First-principles data

the aqueous cleavage of the Si-C bond of Si(CH2SiH3)2F-CH2SiH3 (a cluster model of SiC or SiCO) by acid hydrolysis with H3O⁺, 3 further explicit waters, etchant at 1 mol/L, direct path with no adduct | ωB97M-V/C-PCM//B3LYP-D4 (remark: this method missed its lab check; the change with temperature is unreliable; probably too high, as the hydronium must stay beside the bond) | log10 of the Eyring rate per bond in s⁻¹ (80 °C, 1 mol/L of etchant): -14.6 | log10 of the Eyring rate per bond in s⁻¹ (160 °C, 1 mol/L of etchant): -11.2
hexagonal HfB₂ in P6/mmm, #191, ruthenium substituting for hafnium, rich limits set by the pure elements or spontaneous vacancies, ignoring other compounds | RPBE on r2SCAN geometries (remark: not checked against measurements; may not be converged with the cell's size) | solution energy (Hf-rich, Ru from bulk Ru): 4.26 eV | solution energy (B-rich, Ru from bulk Ru): 1.32 eV
amorphous InGaZnO4 of low density (5.24 g/cm³), Ga atom (bonded to 5 O; 3.90 Å from the defect) at an O vacancy (charge +2; the missing O was bonded to 2 In and 2 Zn; nearest metals In at 2.4 Å, Zn at 2.4 Å, Zn at 2.5 Å, In at 2.7 Å and Ga at 3.4 Å) | LAK on r2SCAN geometries (remark: such values missed their lab check; a learned potential made the glass) | quadrupole coupling C_Q of ⁷¹Ga: -9.4 MHz
B/P co-doped amorphous silica (3 B and 2 P per 14 Si, Si₂₈B₆P₄O₇₅ supercell), one He atom, at one cell's lowest site, centred 3.08 Å from the nearest atom of the undisturbed glass, closest contact He to O 3.08 Å | r2SCAN+rVV10 (remark: not checked against measurements; the glass is a bond-switching model) | solution energy (from the free gas, negative if bound): -0.06 eV | zero-point correction to the solution energy: 0.02 eV
gas-phase DEA reaction SnCl₃(NC₄H₈) + e⁻ → SnCl₂(NC₄H₈) + Cl⁻, ligand: pyrrolidino | PBE0-D3(BJ)//ωB97X-D3(BJ) (remark: not checked against measurements) | thermochemical threshold energy at 0 K: -0.45 eV
c-In₂O₃, arsenic substituting for oxygen, charge +1, As relaxed off the site, no free-carrier scattering | PBEsol (partly with r2SCAN force constants) + T-matrix and Boltzmann transport (remark: the same calculation in r2SCAN missed its lab check on dopants that give free carriers; the defect's scattering is probably a little low) | threshold defect concentration (lowering the lattice thermal conductivity at 300 K by 10%): 2e+19 cm⁻³ | threshold defect concentration (lowering the lattice thermal conductivity at 300 K by 50%): 3.9e+20 cm⁻³
the reaction (MeCp)* + O* → cyclo[C(CH2)CHCHCHCH]* + OH* on Rh(211) | r2SCAN+rVV10//rev-vdW-DF2 (remark: the same calculation in rev-vdW-DF2 missed its lab check; the slab's lower magnetic state isn't used) | activation barrier from the separately adsorbed reactants: 1.02 eV
Al-doped rutile TiO₂ with 4 Al replacing Ti and 2 O vacancies per 12 formula units, lowest arrangement found, stress-free, space group Pmma, the ideal rutile cell's axes a ≤ b | GGA-PBEsol (remark: not checked against measurements) | lattice constant a: 4.536 Å | lattice constant b: 4.536 Å | lattice constant c: 2.936 Å | volume per formula unit: 30.14 Å³ | largest deviation of a cell angle from 90°: 3.7 degrees
amorphous phosphosilicate with a 1:8 phosphorus-to-silicon atom ratio (represented by Si₃₂P₄O₇₄), reaction P-O + NH3 → P-NH2 + H-O of one molecule with one P-O bond, at one 1.56 Å bond picked as typical, with the attacked P bonded to 4 O, and the leaving O to 1 P and 1 Si at an angle of 143° to the bond | r2SCAN+rVV10 (remark: the glass is a bond-switching model; the highest of 2 saddles; the H passes by way of another atom; a higher saddle may lie on the way) | zero-point correction to the transition-state energy (relative to the free gas and the empty glass): 0.00 eV
aqueous cleavage of the As-O bond of As(OH)2-OAs(OH)2 (a cluster model of the native oxide of a III-V compound of As) by OH⁻, 3 further explicit waters, etchant at 1 mol/L, associative path | ωB97M-V/SMD//B3LYP-D4 (remark: this method missed its lab check) | gas-phase electronic part of the Gibbs energy barrier at 25 °C: 157.6 kJ/mol | continuum solvation part of the Gibbs energy barrier at 25 °C: -104.5 kJ/mol | zero-point part of the Gibbs energy barrier at 25 °C: 0.2 kJ/mol | thermal enthalpy part of the Gibbs energy barrier at 25 °C: 0.1 kJ/mol | entropic (-TΔS) part of the Gibbs energy barrier at 25 °C: -0.8 kJ/mol
gas-phase reaction Zr(NEt2)4 → Zr(NEt2)3 + NEt2 | PBE0-D3(BJ) (remark: not checked against measurements) | bond dissociation enthalpy at 298 K: 352.5 kJ/mol | reaction entropy at 298 K and 1 bar: 208 J/(mol K)
perovskite-type NaTaO₃, (001) film at +3% biaxial strain, space group Cc, pseudocubic axes a ≤ b | r2SCAN+rVV10 (remark: not checked against measurements; the cell is polar, so this may be a frozen ferroelectric's response; the soft mode is very sensitive to the pseudopotentials) | ionic polarization from formal charges: 24.1 μC/cm²
interstitial H in amorphous In-Zn oxide (In:Zn = 1:2) | DD-PBE0 (remark: a learned potential made the glass; not checked against measurements; some of its traps are shallow in r2SCAN, and may ionise in a larger cell) | standard deviation over sites of the transition level (+1/-1): 0.22 eV | standard deviation over sites of the transition level (+1/-1, after any downhill hop at each charge): 0.21 eV | standard deviation over sites of the transition level (+1/-1, counting only the hydride at -1): 0.19 eV
tantalum vacancy defect at the (211)-oriented surface of CuAl₂-type Ta₂Si terminated by silicon atoms, ideal cut | r²SCAN (remark: not checked against measurements; may include the magnetism of the slab's underside; uses lower magnetic states in which it wasn't relaxed; another, rearranged cut of this plane is lower; this ideal face wouldn't be stable in equilibrium) | Vineyard attempt frequency (across [-111]): 9.5 THz | magnitude of the saddle's imaginary frequency (across [-111]): 1.5 THz
free-standing (110) slab of polar orthorhombic (Pca21) ZrO₂ with 8 cation layers, polar axis c, with 1 HCl taken up on each face per 37 Å² cell | one-shot HSE06 on r2SCAN+rVV10 orbitals and geometries (remark: not checked against measurements) | surface energy (mean of both faces, relative to the crystal and free HCl at 0 K): 0.45 J/m² | energy relative to the bulk monoclinic (P21/c) phase and free HCl at 0 K: 193.2 meV per cation | energy of the crystal that it was cut from relative to the bulk monoclinic (P21/c) phase: 62.4 meV per cation | energy change from the bare film (per HCl taken up, negative if favorable): -2.506 eV
[In(C₂O₄)₂(H₂O)₂]- in aqueous media, distorted octahedral, singlet, ligand bound by 4 carboxyl O; ligand, in any protonation state: oxalate | B3LYP-D4/C-PCM with no outer waters | O-H bond length of the most positive H: 0.973 Å | zero-point energy: 266.1 kJ/mol | coordination number of In: 6
Ag at the coincidence interface between Cu(111) and bcc Ta(110), one solute atom per 0.78 nm², matched at 14:10 surface cells, rotated by 10.2°, Ta strained by 3.1% and -2.7% | r²SCAN (remark: this method missed its lab check; an idealized interface, with no sites tried inside the Ta; the conductor would break within itself first) | Rice-Wang change in the work of separation per solute atom (negative if embrittling) (solute on the Ta fracture surface): -0.73 eV | change in the work of separation per area (solute on the Ta fracture surface): -0.15 J/m²
cubic Li₂PdIn in F4̄3m, #216, r2SCAN structure | r²SCAN | mean Fermi velocity: 9.94 ×10⁵ m/s
ferroelectric LiTaO₃ in R3c, #161, interstitial phosphorus atom | DD-RSH-CAM | distance from the P atom to its nearest neighbour, O (charge +5): 1.70 Å | distance from the P atom to its nearest neighbour, O (charge +3): 1.64 Å | distance from the P atom to its nearest neighbour, O (charge -1): 1.74 Å | distance from the P atom to its nearest neighbour, Li (charge -3): 2.27 Å
clean β-Si₃N₄(0001), reaction HfCl4 → HfCl3* + Cl* (dissociative adsorption), 1.50 nm² cell | ωB97M-V//r2SCAN+rVV10 (remark: r2SCAN+rVV10 missed its lab check on barriers; a higher saddle may lie on the way; other bonds change too; the saddle covers only a later part of the step) | activation barrier (from the start of the path): 1.74 eV | transition-state energy (relative to the separated reactants): -3.78 eV | reverse barrier: 2.26 eV
dissociation of adsorbed AlHCl₂ into AlCl₂* and H* on Al-terminated Al₃Ti(110) | RPBE//rev-vdW-DF2 | activation barrier from the adsorbed reactant: 0.39 eV | energy of the transition state relative to the gas-phase reactant: -0.88 eV
amorphous oxide with a metal composition of In:Ga:Zn = 1:2:1, O vacancy (charge +1; the missing O was bonded to 1 In, 1 Ga and 1 Zn; nearest metals Ga at 1.9 Å, In at 2.1 Å, Zn at 2.1 Å, Zn at 3.4 Å and Ga at 3.5 Å) | LAK on r2SCAN geometries (remark: not checked against measurements; a learned potential made the glass; this form is never the stable one in HSE06) | standard deviation of the whole ESR pattern from In, Ga and H hyperfine splittings: 121.6 mT | standard deviation of the whole ESR pattern from In, Ga and H hyperfine splittings (without the nucleus that adds most): 36.1 mT | participation ratio of the spin (as a share of a cell of about 170 atoms): 0.056
SiO₂ on Si(001), model 3, Si dangling bond (backed by three Si, a centre of the Pb family) near the interface, 0.9 Å into the Si from interface 1, total charge 0, reaction: Si• + H2 → Si-H + H | r2SCAN + transition-state theory with a kT/h prefactor (remark: one path at one site in one model; the released atom ends up bonded, not free; the same calculation in HSE06 missed its lab check) | log10 of the zero-point-corrected forward rate per second (at 125 °C): 0.3 | log10 of the zero-point-corrected forward rate per second (at 400 °C): 5.7 | log10 of the zero-point-corrected reverse rate per second (at 125 °C): 6.5 | log10 of the zero-point-corrected reverse rate per second (at 400 °C): 9.4
reactant complex of the gas-phase protolysis Ni(tmeda)Cl2 + CH3OH → Ni(tmeda)(CH3O)Cl + HCl, triplet; tmeda: tetramethylethylenediamine | ωB97M-V//ωB97X-D3(BJ) (remark: not checked against measurements) | enthalpy at 298 K relative to the separated reactants: -59.3 kJ/mol